Simulation summary

| formula | symmetry | system | theory | spin density integrated over the atom's Voronoi cell [electrons] |
|---|---|---|---|---|
| monoclinic hafnium oxide | - | (F_{O} + Y_{Hf}) complex, charge +1, spin 1/2, on the O site with 3 Hf at a mean 2.08 Å, about C1 symmetry, nucleus: Y with 6 O at 2.15 to 2.40 Å and 1 F at 2.23 Å, part of the defect, 2.4 Å from the atom with the most spin | DD-PBE0 on HSE06 geometries | 0.001 |
| 4H-SiC | P63mc | Pt on Si's site, 4H polytype, charge +1, spin 1/2, on the hexagonal site of Si, about Cs symmetry, nucleus: C with 3 Si at 1.88 to 1.91 Å and 1 Pt at 2.01 Å, 2.01 Å from the atom with the most spin, mean of 2 alike | r²SCAN on HSE06 geometries | 0.073 |